Simulation summary

Q: What does rSCAN give for a (10$\bar{1}$0)-oriented surface of wurtzite CdSe (11.2 Å thick layer) (remark: doubtful: it includes the strain energy of another functional's geometry)?
A: The surface energy is 0.32 J/m².